At the r²SCAN level, Cd substituting for Bi (next to 1 Bi and 3 Pd) in PtPd3Bi8 (R-3) (1 in 16) shows an a of 9.550 Å, a lattice parameter c of 11.73 Å, a mean distance between the dopant and its 4 nearest neighbours of 2.851 Å and a volume change per atom of -0.605 %.
According to r²SCAN, a neutral Ga vacancy (V(Ga)) (next to 3 As and 1 P) in ordered GaP0.6As0.4 (Imm2) (50-atom cell, from the pure elements) (remark: doubtful) has an energy of formation of 3.9 eV.
According to r2SCAN+SOC, Sb substituting for Ge (Sb(Ge)) in Pt7AlGe2 (I4/mmm) (1 in 6) has a DOS near E_F (about ±0.4 eV) of 0.402 states/eV per atom.
According to r2SCAN+rVV10, a sheet of KOsOBr4 (C2/m) (1 layer) (remark: doubtful) has a DOS near E_F (about ±0.2 eV) of 0.821 states/eV per atom and a largest single-site spin moment (m_max) of 0.000 μB.
At the GGA-PBEsol level, a neutral W vacancy (site 3 of 4) in TaW4MoN6 (P3m1) (48-atom cell, from the pure elements) shows an energy of formation of 1.6 eV.
At the r²SCAN level, a neutral Au-on-Pd antisite defect (Au(Pd)) (site 1 of 2) in Pd3Au (I4/mmm) (32-atom cell, Au-rich) shows an energy of formation of -0.2 eV.
According to HSE, ordered Ta0.25Nb0.75S2 (Immm) has a mean atomic volume of 20 Å³/atom.
At the BEEF-vdW level, Mn3Ga2Al (P2/m) shows a net spin moment of 1.3 μB/atom.
According to r²SCAN, a Mg2Pd2In3(100) slab (C2/m) (9.1 Å film) has a work function Φ of 3.9 eV.
At the rVV10 level, a sheet of Sb2SSe2 (R3m) (2 layers) (remark: doubtful: the gap is so narrow that the bands may be inverted) shows an electron effective mass m* of 0.12 m0.
According to r²SCAN, a Cs2IrOCl5(001) slab (Cmcm) (8.6 Å film) has an IP of 6.5 eV.
According to GGA-PBEsol, Fe2PtCo6 (C2/m) has a DOS near E_F (about ±0.4 eV) of 1.128 states/eV per atom, a spin polarisation near the Fermi level of -44.48 % and a largest single-site spin moment (m_max) of 2.598 μB.
According to HSE, a neutral Zr vacancy (V(Zr)) (site 2 of 2) in Zr2TiMoC4 (R3m) (32-atom cell) has a DOS near E_F (about ±0.4 eV) of 0.270 states/eV per atom.
At the GGA-PBEsol level, a (010) film of MnFe6Al5 (about 12 Å thick ({110} on the underlying cubic axes), with Ga for the outermost Al) shows a DOS near E_F (about ±0.2 eV) of 1.088 states/eV per atom, a spin polarisation near the Fermi level of -17.13 % and a largest single-site spin moment (m_max) of 1.982 μB.
According to GGA-PBEsol, a neutral Co-on-Ni antisite in LaCoNi (P-6m2) (24-atom cell) has an average outward breathing displacement of the defect's nearest neighbours of -0.062 Å and a greatest distance moved by any host atom of 0.062 Å.
According to DFT-LDA, a neutral Pt-on-Y antisite defect (Pt(Y)) in Y2PtPd5 (Pbam) (32-atom cell, from the pure elements) (remark: doubtful: it includes the strain energy of another functional's geometry) has an energy of formation of 4.1 eV.
According to HSE, a sheet of TaMo3Se8 (Pm) (2 layers) has a work function Φ of 5.6 eV.
According to SCAN+rVV10, a neutral Mg interstitial in Mg3Si2 (P4/mbm) (40-atom cell) has a DOS near E_F (about ±0.4 eV) of 0.290 states/eV per atom.
At the DFT-LDA level, InGa4AlAs3N3 (P1) (remark: doubtful: it includes the strain energy of another functional's geometry) shows a heat of formation of -0.5 eV per atom.
According to PBEsol+U, BaMnP2S8 (P-3) has a net spin moment of 0.2 μB/atom.
According to GGA-PBEsol, a Fe5Pt4Pd(110) slab (P2/m) (4.6 Å film) has a net spin moment of 1.7 μB/atom.
At the HSE level, an ordered Cd0.8Hg0.2S0.8Te0.2(100) slab (Imm2) (6.4 Å film) shows a computed direct gap E_g,dir of 1.632 eV.
At the r²SCAN level, a neutral B vacancy (Vac(B)) (site 2 of 2) in VCrB2 (Amm2) (28-atom cell, from the pure elements) shows an energy of formation of 2.2 eV.
At the PBEsol+DMFT level, a Ca2MnO4(010) slab (Pbam) (4.6 Å film) shows a largest screened d-shell local moment in the paramagnetic phase of 3.014 μB and a largest instantaneous d-electron local moment of 3.210 μB.
According to SevenNet-0 (machine-learned potential), a neutral Nb-on-Ti antisite defect (Nb(Ti)) in Ti2NbGe2 (P4/mbm) (40-atom cell, from the pure elements) has an energy of formation of 0.4 eV.
At the GGA-PBEsol level, the (110) surface of CsUAgSe3 (Cmcm) (12.1 Å film) shows a net spin moment of 0.3 μB/atom.
According to r2SCAN+rVV10, a sheet of InSbTe2 (P2_1/m) (2 layers) has a cleavage energy of 0.5 J m⁻².
According to HSE12, a thortveitite-type Mn2As2O7(110) slab (15.7 Å film) (remark: not the ground state) has an IP of 7.3 eV.
At the r2SCAN+rVV10 level, Cd substituting for Bi in Bi2Fe4O9 (Pbam) (1 in 4) (remark: not the ground state) shows a M_tot per cell of 39 μB and a largest single-site spin moment (m_max) of 4.038 μB.
At the GAM level, the (010) surface of Mg6SSe5 (C2/m) (11.5 Å film) shows an IP of 5.1 eV.
According to HSE06+D3(BJ), Br substituting for S (Br(S)) (site 2 of 8) in MoVSn2S8 (P3m1) (1 in 32) has a DOS near E_F (about ±0.4 eV) of 0.099 states/eV per atom, a M_tot per cell of 4.61 μB and a largest single-site spin moment (m_max) of 1.315 μB.
At the HISS level, Ti2Sn3S6Se4 (P-1) shows a DOS near E_F (about ±0.4 eV) of 0.022 states/eV per atom.